Relaxed structures from a DFT study of Te on Sb's site at the Ga core of the 30° Shockley partial in GaSb (F-43m)

They can include metastable forms and reference structures, such as a clean host or a free molecule. Learned potentials proposed many of the starting structures, and made any amorphous part.

The defect in the dipole's cell (Ga288Sb287Te, charge +1), relaxed in r2SCAN:
576
Lattice="23.1983 -21.2788 1.0439 21.9976 21.2788 -0.9209 0 0 17.3492" pbc="T T T"
Sb 13.517 10.177 -0.389
Ga 16.042 11.047 -0.251
Ga 31.073 11.066 -0.312
Sb 18.605 6.637 -0.199
Sb 26.127 6.624 -0.164
Ga 21.115 7.51 -0.164
Ga 28.621 7.505 -0.221
Sb 21.087 10.166 -0.178
Sb 28.591 10.156 -0.226
Ga 23.593 11.045 -0.172
Sb 16.073 13.714 -0.222
Ga 26.094 14.587 -0.164
Sb 23.706 3.084 -0.079
Ga 18.672 3.983 -0.127
Ga 26.198 3.973 -0.106
Sb 23.595 13.702 -0.134
Ga 18.599 14.585 -0.145
Sb 18.668 17.244 -0.056
Sb 26.122 17.243 -0.085
Ga 21.19 18.152 -0.028
Sb 14.019 -0.483 0.149
Ga 16.462 0.449 0.058
Ga 23.827 0.432 0.051
Ga 14.038 -3.146 0.304
Ga 29.062 -3.095 0.264
Sb 31.691 -7.502 0.433
Sb 34.202 -3.876 0.43
Ga 11.61 -6.828 0.501
Ga 34.213 -6.574 0.534
Sb 11.629 -4.215 0.509
Sb 9.079 -7.582 0.641
Ga 6.61 -3.131 0.772
Ga 36.768 -3.152 0.914
Sb 6.651 -0.454 0.934
Ga 4.216 0.481 1.046
Sb 44.606 -0.46 1.183
Ga 42.141 0.463 1.247
Sb 4.569 3.122 1.305
Te 36.958 -0.392 1.411
Ga 7.125 3.988 1.375
Sb 7.181 6.65 1.478
Ga 37.313 4.069 1.624
Sb 37.357 6.703 1.657
Ga 9.718 7.497 1.691
Sb 12.361 3.043 1.83
Sb 34.834 3.23 1.821
Ga 32.357 7.566 1.8
Sb 32.341 10.204 1.827
Ga 12.256 11.089 1.752
Ga 14.867 3.974 1.948
Sb 14.812 6.634 1.861
Sb 29.884 6.637 1.938
Sb 17.312 10.175 1.932
Sb 10.368 -0.676 2.004
Ga 29.941 3.983 2.007
Sb 22.373 6.625 2.014
Ga 17.329 7.515 1.954
Ga 24.873 7.505 2.005
Sb 24.842 10.158 1.994
Ga 19.828 11.049 1.988
Ga 27.34 11.037 1.951
Sb 19.844 13.708 2.028
Sb 27.332 13.688 1.985
Ga 22.354 14.594 2.046
Sb 32.524 -0.448 2.123
Sb 19.941 3.092 2.066
Sb 27.46 3.089 2.065
Ga 22.442 3.971 2.077
Sb 22.405 17.251 2.135
Ga 24.912 18.151 2.112
Sb 25.13 -0.454 2.21
Ga 20.096 0.443 2.241
Ga 27.62 0.437 2.166
Ga 22.778 -17.259 2.349
Sb 17.61 -0.45 2.288
Ga 12.736 0.436 2.262
Sb 20.271 -18.157 2.382
Sb 22.837 -14.606 2.429
Ga 25.349 -13.722 2.441
Ga 22.831 -6.64 2.44
Sb 22.77 -3.987 2.37
Ga 17.755 -3.103 2.395
Ga 25.271 -3.105 2.374
Ga 17.854 -13.704 2.494
Sb 17.854 -11.056 2.52
Sb 25.371 -11.065 2.472
Ga 20.353 -10.174 2.473
Ga 27.886 -10.186 2.519
Sb 20.33 -7.522 2.456
Sb 27.877 -7.527 2.493
Ga 15.315 -6.662 2.536
Sb 15.274 -4.008 2.482
Sb 30.349 -3.981 2.478
Ga 32.859 -3.063 2.547
Ga 30.393 -6.642 2.576
Ga 10.338 -3.265 2.615
Sb 32.941 -11.1 2.685
Ga 12.849 -10.22 2.661
Sb 12.835 -7.579 2.694
Sb 35.474 -7.506 2.741
Ga 7.826 -6.715 2.827
Ga 34.744 0.766 2.77
Sb 7.842 -4.072 2.887
Ga 38.005 -6.663 2.974
Ga 8.112 0.452 2.993
Sb 38.071 -3.989 3.085
Ga 40.624 -3.133 3.161
Sb 3.053 -0.46 3.22
Ga 0.583 0.459 3.287
Sb 40.888 -0.474 3.384
Sb 8.434 3.067 3.53
Ga 38.457 0.457 3.601
Sb 38.539 3.131 3.745
Ga 36.11 7.562 3.849
Ga 11 3.882 3.923
Sb 10.996 6.573 3.893
Sb 13.517 10.178 3.95
Ga 33.619 4.173 3.99
Sb 33.588 6.779 3.98
Ga 13.516 7.497 4.003
Ga 31.092 11.054 4.022
Sb 18.598 6.63 4.14
Ga 28.631 7.519 4.112
Sb 28.597 10.168 4.109
Ga 16.038 11.061 4.086
Sb 16.058 13.731 4.119
Sb 16.151 3.089 4.16
Sb 31.204 3.093 4.159
Ga 18.665 3.974 4.214
Ga 26.201 3.972 4.229
Sb 26.139 6.626 4.17
Ga 21.109 7.508 4.175
Sb 21.087 10.164 4.159
Ga 23.594 11.048 4.165
Sb 23.605 13.706 4.201
Ga 18.585 14.595 4.197
Ga 26.109 14.594 4.171
Sb 26.158 17.253 4.248
Ga 31.277 0.412 4.306
Sb 23.711 3.087 4.255
Sb 18.641 17.254 4.296
Ga 21.162 18.153 4.315
Sb 28.808 -0.455 4.387
Sb 21.393 -0.45 4.395
Ga 16.293 0.444 4.427
Ga 23.878 0.437 4.371
Sb 24.003 -18.158 4.511
Ga 26.526 -17.259 4.526
Ga 21.509 -3.102 4.529
Sb 13.793 -0.478 4.543
Ga 19.039 -17.258 4.573
Sb 19.088 -14.604 4.645
Sb 26.597 -14.603 4.614
Ga 21.59 -13.718 4.608
Sb 21.601 -11.062 4.639
Ga 24.109 -10.181 4.637
Sb 24.089 -7.526 4.618
Ga 19.077 -6.643 4.626
Ga 26.6 -6.65 4.646
Sb 19.019 -3.991 4.561
Sb 26.543 -3.995 4.567
Ga 14.011 -3.127 4.645
Ga 29.048 -3.1 4.61
Ga 29.122 -13.726 4.68
Sb 29.156 -11.061 4.703
Ga 16.606 -10.18 4.701
Sb 16.584 -7.532 4.69
Sb 14.12 -11.085 4.795
Ga 31.682 -10.184 4.826
Sb 31.694 -7.506 4.771
Ga 11.548 -6.653 4.848
Sb 34.239 -3.891 4.777
Ga 34.215 -6.579 4.873
Sb 11.524 -3.983 4.861
Sb 9.073 -7.577 4.978
Ga 6.67 -3.144 5.103
Sb 6.916 -0.478 5.21
Ga 36.801 -3.097 5.255
Ga 4.418 0.453 5.337
Ga 34.892 0.709 5.271
Sb 44.503 -0.457 5.547
Ga 42.027 0.457 5.633
Sb 4.596 3.111 5.632
Sb 37.169 -0.476 5.713
Ga 7.14 3.98 5.693
Sb 7.192 6.644 5.803
Ga 37.339 4.079 5.943
Sb 37.365 6.712 5.998
Ga 9.724 7.496 6.022
Sb 34.869 3.221 6.091
Ga 12.255 11.093 6.091
Sb 12.321 3.024 6.187
Sb 14.798 6.618 6.204
Ga 32.351 7.575 6.185
Sb 32.339 10.211 6.186
Ga 14.847 3.951 6.293
Ga 29.933 3.987 6.307
Sb 22.376 6.625 6.348
Sb 29.878 6.64 6.276
Ga 17.319 7.507 6.291
Ga 24.876 7.503 6.337
Sb 17.307 10.17 6.264
Sb 24.841 10.156 6.329
Ga 19.825 11.046 6.323
Ga 27.339 11.032 6.29
Sb 27.326 13.682 6.329
Sb 32.725 -0.388 6.42
Sb 19.947 3.092 6.401
Sb 27.453 3.089 6.405
Ga 22.446 3.972 6.413
Sb 19.845 13.705 6.358
Ga 22.356 14.594 6.376
Ga 24.919 18.157 6.434
Ga 20.123 0.443 6.537
Ga 27.574 0.436 6.548
Sb 22.412 17.252 6.459
Sb 17.644 -0.455 6.558
Sb 25.097 -0.457 6.575
Sb 20.25 -18.16 6.729
Ga 22.762 -17.26 6.691
Sb 22.767 -3.988 6.713
Ga 17.757 -3.107 6.719
Ga 25.267 -3.107 6.715
Sb 22.83 -14.605 6.77
Ga 17.86 -13.697 6.83
Ga 25.342 -13.715 6.781
Sb 25.371 -11.058 6.81
Ga 20.355 -10.171 6.814
Sb 20.328 -7.52 6.8
Sb 27.886 -7.518 6.83
Ga 22.829 -6.641 6.781
Sb 15.277 -4.012 6.801
Sb 30.371 -3.96 6.81
Ga 12.569 0.42 6.763
Sb 17.857 -11.05 6.862
Ga 27.888 -10.179 6.86
Ga 15.321 -6.665 6.861
Ga 30.404 -6.626 6.91
Ga 32.885 -3.024 6.862
Sb 32.943 -11.102 7.021
Ga 12.849 -10.223 6.963
Sb 12.84 -7.584 6.958
Sb 35.47 -7.506 7.084
Ga 10.308 -3.261 7.14
Ga 7.82 -6.726 7.171
Ga 37.999 -6.655 7.332
Sb 7.819 -4.087 7.26
Sb 38.046 -3.989 7.442
Ga 40.59 -3.116 7.517
Sb 3.101 -0.451 7.477
Ga 7.939 0.478 7.498
Ga 0.625 0.46 7.56
Sb 10.291 -0.669 7.751
Sb 40.771 -0.453 7.797
Sb 8.394 3.089 7.886
Ga 38.294 0.494 7.962
Sb 38.515 3.15 8.096
Sb 10.985 6.58 8.235
Ga 36.107 7.573 8.188
Ga 10.978 3.893 8.272
Ga 33.629 4.02 8.315
Sb 33.623 6.673 8.31
Ga 13.509 7.499 8.342
Sb 13.516 10.177 8.286
Sb 28.592 10.156 8.448
Ga 16.041 11.05 8.423
Ga 31.074 11.066 8.362
Sb 16.17 3.087 8.495
Sb 31.168 3.123 8.488
Ga 18.671 3.985 8.547
Sb 18.604 6.639 8.475
Sb 26.128 6.624 8.51
Ga 21.115 7.512 8.51
Ga 28.621 7.505 8.453
Sb 21.086 10.167 8.495
Ga 23.593 11.046 8.502
Sb 16.071 13.716 8.452
Sb 23.593 13.703 8.539
Ga 18.594 14.593 8.528
Ga 26.093 14.587 8.509
Ga 31.393 0.482 8.565
Sb 23.707 3.084 8.595
Ga 26.198 3.972 8.568
Sb 26.121 17.243 8.588
Sb 18.661 17.252 8.616
Ga 21.183 18.154 8.646
Sb 21.339 -0.45 8.745
Sb 28.906 -0.447 8.69
Ga 16.462 0.449 8.732
Ga 23.828 0.432 8.724
Sb 24.011 -18.159 8.839
Sb 14.019 -0.483 8.824
Ga 19.023 -17.258 8.919
Ga 26.534 -17.262 8.85
Sb 26.602 -14.606 8.941
Ga 21.585 -13.718 8.948
Sb 19.004 -3.987 8.901
Sb 26.552 -3.986 8.902
Ga 21.497 -3.101 8.867
Ga 29.061 -3.096 8.941
Sb 19.082 -14.603 8.987
Ga 29.128 -13.736 9.01
Sb 21.605 -11.062 8.977
Sb 29.158 -11.069 9.038
Ga 16.594 -10.182 9.04
Ga 24.111 -10.178 8.977
Sb 16.568 -7.531 9.031
Sb 24.097 -7.523 8.955
Ga 19.063 -6.641 8.966
Ga 26.606 -6.643 8.982
Ga 14.038 -3.146 8.979
Sb 14.096 -11.06 9.135
Sb 31.69 -7.506 9.109
Sb 34.226 -3.882 9.112
Ga 31.681 -10.185 9.162
Ga 11.611 -6.829 9.176
Ga 34.207 -6.569 9.211
Sb 11.629 -4.215 9.183
Sb 9.079 -7.582 9.315
Ga 6.609 -3.132 9.446
Ga 36.769 -3.037 9.603
Sb 6.648 -0.454 9.606
Ga 4.213 0.481 9.717
Sb 44.596 -0.458 9.855
Ga 42.125 0.453 9.922
Sb 4.567 3.121 9.979
Ga 7.124 3.988 10.049
Sb 36.933 -0.392 10.088
Sb 7.18 6.649 10.153
Ga 37.313 4.063 10.304
Sb 37.356 6.699 10.336
Ga 9.717 7.497 10.366
Ga 12.255 11.092 10.427
Sb 12.36 3.043 10.505
Sb 34.83 3.224 10.507
Sb 14.811 6.634 10.536
Ga 32.356 7.57 10.477
Sb 32.341 10.207 10.503
Ga 14.867 3.974 10.623
Sb 29.884 6.638 10.613
Ga 17.329 7.516 10.629
Sb 17.311 10.175 10.606
Ga 27.34 11.037 10.625
Sb 10.367 -0.676 10.678
Sb 19.941 3.092 10.74
Sb 27.458 3.089 10.74
Ga 29.94 3.984 10.682
Sb 22.373 6.625 10.688
Ga 24.874 7.505 10.679
Sb 24.842 10.158 10.667
Ga 19.828 11.05 10.662
Sb 19.843 13.709 10.699
Sb 27.332 13.688 10.658
Ga 22.353 14.594 10.719
Sb 32.516 -0.435 10.809
Ga 27.616 0.436 10.842
Ga 22.442 3.972 10.751
Sb 22.405 17.252 10.806
Ga 24.912 18.151 10.785
Sb 25.127 -0.455 10.884
Ga 12.736 0.436 10.936
Ga 20.097 0.444 10.915
Ga 22.77 -17.261 11.023
Sb 22.769 -3.987 11.044
Ga 25.27 -3.106 11.048
Sb 17.611 -0.45 10.962
Sb 20.266 -18.162 11.058
Sb 22.835 -14.607 11.104
Ga 25.347 -13.723 11.115
Sb 25.369 -11.066 11.147
Ga 20.353 -10.173 11.148
Sb 20.33 -7.522 11.131
Ga 22.831 -6.64 11.114
Ga 17.755 -3.102 11.07
Ga 17.85 -13.702 11.171
Sb 17.855 -11.055 11.196
Ga 27.885 -10.187 11.194
Sb 27.876 -7.528 11.168
Ga 15.315 -6.661 11.211
Ga 30.39 -6.641 11.249
Sb 15.274 -4.007 11.157
Sb 30.349 -3.981 11.152
Ga 32.855 -3.053 11.202
Ga 12.849 -10.219 11.339
Ga 10.338 -3.265 11.289
Ga 34.804 0.71 11.334
Sb 32.941 -11.1 11.359
Sb 12.836 -7.578 11.369
Sb 35.476 -7.505 11.413
Ga 7.826 -6.715 11.501
Sb 7.842 -4.072 11.561
Ga 38.008 -6.659 11.653
Sb 38.069 -3.996 11.738
Ga 8.11 0.452 11.666
Ga 40.617 -3.128 11.837
Sb 3.053 -0.459 11.892
Ga 0.583 0.459 11.956
Sb 40.889 -0.473 12.073
Ga 38.428 0.401 12.182
Sb 8.433 3.067 12.203
Sb 38.541 3.089 12.411
Ga 36.11 7.561 12.524
Ga 11 3.882 12.597
Sb 10.995 6.573 12.567
Sb 13.517 10.178 12.624
Ga 33.618 4.178 12.662
Sb 33.588 6.783 12.657
Ga 13.515 7.497 12.678
Ga 31.092 11.055 12.697
Sb 16.151 3.089 12.834
Sb 31.204 3.095 12.833
Sb 18.598 6.63 12.814
Sb 26.139 6.626 12.845
Ga 21.11 7.508 12.849
Ga 28.631 7.519 12.787
Sb 21.087 10.164 12.832
Sb 28.597 10.169 12.784
Ga 23.594 11.048 12.84
Ga 16.039 11.056 12.763
Sb 16.063 13.725 12.792
Ga 26.109 14.593 12.845
Sb 23.711 3.087 12.93
Ga 18.665 3.973 12.889
Ga 26.2 3.972 12.904
Sb 23.605 13.706 12.875
Ga 18.589 14.59 12.872
Sb 26.159 17.253 12.922
Ga 23.878 0.437 13.047
Ga 31.265 0.415 12.98
Sb 18.649 17.248 12.96
Ga 21.168 18.151 12.989
Sb 28.8 -0.455 13.065
Sb 21.393 -0.45 13.07
Ga 16.294 0.444 13.101
Sb 24.002 -18.158 13.184
Ga 19.024 -17.265 13.245
Ga 26.524 -17.259 13.2
Sb 19.019 -3.991 13.236
Sb 26.54 -3.996 13.241
Ga 21.509 -3.102 13.203
Sb 13.793 -0.478 13.218
Sb 19.086 -14.61 13.319
Sb 26.597 -14.603 13.288
Ga 21.587 -13.72 13.282
Sb 21.6 -11.064 13.313
Ga 24.107 -10.182 13.312
Sb 24.088 -7.527 13.293
Ga 26.598 -6.651 13.32
Ga 19.077 -6.643 13.301
Ga 14.011 -3.127 13.32
Ga 29.044 -3.099 13.281
Ga 29.121 -13.725 13.355
Sb 29.157 -11.061 13.377
Ga 16.606 -10.179 13.376
Sb 16.584 -7.532 13.365
Sb 31.696 -7.505 13.443
Sb 34.241 -3.885 13.439
Sb 14.121 -11.086 13.472
Ga 31.682 -10.182 13.5
Ga 11.547 -6.652 13.523
Ga 34.215 -6.572 13.54
Sb 11.524 -3.982 13.536
Sb 9.072 -7.576 13.653
Ga 6.67 -3.144 13.777
Ga 34.881 0.711 13.848
Ga 36.808 -3.092 13.904
Sb 6.917 -0.478 13.884
Ga 4.418 0.454 14.01
Sb 44.521 -0.459 14.225
Ga 42.049 0.455 14.292
Sb 4.597 3.111 14.306
Sb 37.157 -0.47 14.359
Ga 7.14 3.98 14.368
Sb 7.193 6.645 14.477
Ga 37.339 4.062 14.591
Sb 34.87 3.204 14.75
Sb 37.367 6.698 14.669
Ga 9.725 7.497 14.697
Ga 12.256 11.093 14.764
Sb 12.321 3.024 14.862
Sb 14.799 6.617 14.879
Ga 32.35 7.577 14.86
Sb 17.309 10.167 14.94
Sb 32.339 10.212 14.862
Ga 14.847 3.95 14.967
Ga 29.932 3.988 14.978
Sb 22.376 6.625 15.023
Sb 29.877 6.641 14.951
Ga 17.32 7.504 14.967
Ga 24.876 7.503 15.012
Sb 24.841 10.156 15.004
Ga 19.827 11.042 14.998
Ga 27.339 11.033 14.965
Sb 19.848 13.701 15.032
Sb 27.326 13.682 15.003
Sb 32.736 -0.373 15.081
Sb 19.947 3.092 15.076
Sb 27.452 3.089 15.081
Ga 22.446 3.972 15.088
Ga 22.359 14.592 15.052
Sb 22.416 17.25 15.134
Ga 24.923 18.157 15.109
Sb 17.644 -0.455 15.233
Ga 20.123 0.443 15.212
Ga 27.571 0.437 15.225
Sb 25.095 -0.457 15.252
Sb 20.252 -18.162 15.397
Ga 22.762 -17.26 15.366
Sb 22.83 -14.606 15.444
Sb 22.766 -3.989 15.388
Ga 17.757 -3.107 15.393
Ga 25.266 -3.108 15.39
Ga 12.569 0.419 15.437
Ga 17.858 -13.701 15.501
Ga 25.342 -13.715 15.455
Sb 17.856 -11.054 15.536
Sb 25.371 -11.058 15.485
Ga 20.354 -10.174 15.488
Ga 27.888 -10.178 15.534
Sb 20.327 -7.522 15.475
Sb 27.886 -7.517 15.504
Ga 15.321 -6.665 15.536
Ga 22.828 -6.642 15.456
Sb 15.277 -4.012 15.476
Sb 30.37 -3.959 15.481
Ga 32.877 -3.007 15.508
Ga 12.849 -10.223 15.638
Sb 12.839 -7.584 15.633
Ga 30.405 -6.625 15.581
Sb 32.944 -11.1 15.695
Sb 35.472 -7.503 15.753
Ga 7.82 -6.726 15.846
Ga 10.308 -3.261 15.815
Sb 7.818 -4.087 15.935
Ga 38.003 -6.665 16.004
Sb 38.065 -3.991 16.084
Ga 40.612 -3.133 16.187
Sb 3.109 -0.452 16.154
Ga 0.636 0.46 16.237
Ga 7.939 0.478 16.173
Sb 10.291 -0.669 16.427
Sb 40.815 -0.472 16.469
Ga 38.359 0.497 16.533
Sb 8.395 3.089 16.56
Sb 38.51 3.147 16.767
Ga 10.978 3.893 16.947
Sb 10.985 6.58 16.909
Ga 36.107 7.568 16.854
Ga 33.63 4.012 16.965
Sb 33.624 6.667 16.982
Ga 13.51 7.498 17.016
Ga 31.399 0.484 17.223
Sb 16.17 3.086 17.17
Sb 31.168 3.124 17.16
Sb 21.338 -0.451 17.421
Sb 28.911 -0.446 17.364
Sb 24.015 -18.158 17.513
Ga 26.537 -17.261 17.525
Ga 21.496 -3.102 17.542
Ga 19.027 -17.266 17.589
Sb 26.604 -14.604 17.616
Ga 21.584 -13.721 17.622
Sb 24.097 -7.523 17.63
Ga 19.062 -6.642 17.64
Sb 19.003 -3.988 17.576
Sb 26.553 -3.986 17.577
Sb 19.08 -14.609 17.658
Ga 29.131 -13.735 17.685
Sb 21.604 -11.065 17.651
Sb 29.16 -11.067 17.712
Ga 16.594 -10.184 17.713
Ga 24.111 -10.179 17.651
Sb 16.567 -7.533 17.705
Ga 26.607 -6.643 17.656
Sb 14.096 -11.063 17.808
Ga 31.684 -10.183 17.835
